Crystal; System; Functional; Remark; Shift of the transition-state energy by the inhibitor (inhibited less uninhibited surface, each at its best site) [eV]
amorphous Al2O3 surface with an OH density of 7.2 nm⁻²; "reaction O-H* + MoF6 → O-MoF5* + HF at a full inhibitor layer of butylphosphonic acid (bound by BuPO3H2 + OH* → PC4H10O3* + H2O; 5.4 per nm²), less one molecule per cell,, 1.11 nm² cell"; optB88-vdW//r²SCAN+rVV10; "not checked against measurements; one patch of a glass that a learned potential made; the reference layer relaxed to a lower form; the slab has a lower form"; 0.78